DFT results

Calculations on bismuth oxysulfide [Pnnm] (pressurized to 1.5 GPa) with HSE06 (remark: doubtful: the cell's symmetry or starting geometry may have kept it from a lower structure) yield an atomic volume of 17 A^3/atom.